## In3P2Sb (Cm), Zn substituting for In (site 6 of 6), 1 in 18
r2SCAN results
calculated E_LUMO − E_HOMO: 0.000 eV

## Al3Cu2PtZr3 (10-10) (P-62m), 11.4 Å thin film
HSE06 results
workfunction: 3.24 eV